Q: What does SOGGA give for hexagonal Nb4B2SnS (space group P-6m2)?
A: The density of electronic states g(E) within roughly 0.2 eV on either side of the Fermi level is 0.399 states/eV per atom.

Task: estimate the r2SCAN meta-GGA result for ZrIrAuIn (space group F-43m).
Answer: atomic volume 18.3 Å^3/atom

Q: What does r2SCAN+D3(BJ) give for monoclinic Mo3S3Se2Te (space group Cm)?
A: The unit-cell edge length a is 16.94 Å, the lattice parameter b is 3.275 Å, the c is 6.783 Å, the mass per unit volume is 6.154 g/cm³, the mean nearest-neighbour (NN) spacing is 2.460 Å and the interaxial angle β in the conventional cell is 106.2 degrees.

Q: What does r2SCAN meta-GGA give for orthorhombic Ni4MnCu3 (space group Fmm2)?
A: The average bond length from Mn to its 12 closest atoms is 2.532 Å.

Task: estimate the HSE06 hybrid DFT result for rhombohedral BaZrP2 (space group R-3m) (remark: doubtful: it includes the strain energy of another functional's geometry).
Answer: formation enthalpy -1.29 eV atom⁻¹

Q: What does HSE12+SOC give for monoclinic Ti2TaSi3 (space group P2/m)?
A: The atomic volume is 14.6 Å^3/atom.

Q: What does DFT (PBEsol) give for tetragonal ordered Ba0.5Ca0.5AgTeF (space group P4mm)?
A: The elastic constant C13 is 43.51 GPa, the elastic constant C33 is 60.44 GPa, the elastic constant C44 is 22.97 GPa, the Hill-averaged Poisson ratio is 0.329, the isotropic aggregate V_P is 3.545 km/s and the aggregate shear-wave velocity V_S is 1.791 km/s.

Q: What does r2SCAN-L give for B2 IrAl (space group Pm-3m) (+2.25% biaxial strain in the (110) plane)?
A: The calculated band gap E_g is 0.00 eV.